Crystal & Case & Method & Remark & Result \\
\hline
cyclo-CCCH$_2$CH$_2$CCHCH$_2$CH$_2$ adsorbed on Ir(211) & - & r2SCAN+rVV10//rev-vdW-DF2 & the same calculation in rev-vdW-DF2 missed its lab check & formation energy (against CH4(g) and H2(g)) 6.19 eV \\
Mo(CO) adsorbed on Mo(110) already carrying 10.7 N adatoms per square nanometre & in-plane cell area 1.12 nm² & r2SCAN+rVV10//rev-vdW-DF2 & the same calculation in rev-vdW-DF2 missed its lab check on clean surfaces; the surface itself rearranges; the layer has a lower arrangement that the search missed & formation energy (against Mo(s), CH4(g), H2O(g) and H2(g)) 1.50 eV; change in adsorption energy from the clean surface (positive if weaker) -0.41 eV \\
CH$_2$* on CH$_3$-precovered Rh(111), 6.0 CH$_3$ nm⁻² & in-plane cell area 1.01 nm² & RPBE//rev-vdW-DF2 & the same calculation in rev-vdW-DF2 missed its lab check on clean surfaces; the search may have missed a lower arrangement of the layer & formation energy (against CH4(g) and H2(g)) 1.38 eV; change in adsorption energy from the clean surface (positive if weaker) 0.19 eV \\
HCO on Ru(0001) in the presence of preadsorbed EtCp (1.9 ligands/nm²) & in-plane cell area 1.59 nm² & rev-vdW-DF2 & this method missed its lab check on clean surfaces; an adsorbed state may be short-lived & formation energy (against CH4(g), H2O(g) and H2(g)) 1.26 eV \\